DFT results

We ran r2SCAN+U shifted to the HSE06 gap on HfNiO6Te [No. 163] and found that its direct absorption onset at α = 1 μm⁻¹ is 4.58 eV, its calculated offset of the absorption onset above the band gap is 0.33 eV, its direct absorption onset at α = 10 μm⁻¹ is 5.27 eV, its α at 589 nm (direct transitions only) is 0.00 per μm and its theoretical maximum power conversion efficiency of a 0.5 μm thick solar cell from direct absorption is 0.0 %.